Computed values

Formula, System, Functional, Total spin squared ⟨S²⟩ at an interatomic distance of 0.45 Å, Total spin squared ⟨S²⟩ at an interatomic distance of 0.5 Å, Total spin squared ⟨S²⟩ at an interatomic distance of 0.6 Å, Total spin squared ⟨S²⟩ at an interatomic distance of 0.7 Å, Total spin squared ⟨S²⟩ at an interatomic distance of 0.8 Å, Total spin squared ⟨S²⟩ at an interatomic distance of 0.9 Å
isolated system of one neutral hafnium atom and one neutral mercury atom, "lowest electronic state found, spin-unrestricted", scalar-relativistic r²SCAN, 2.03, 2.00, 2.01, 2.01, 2.01, 6.01